Computed values

* MoOI2 on Si-terminated Mo3Si(110): rev-vdW-DF2 maximum Mo-I bond length within the adsorbate 2.99 Å, r(Mo–O) within the adsorbate 2.04 Å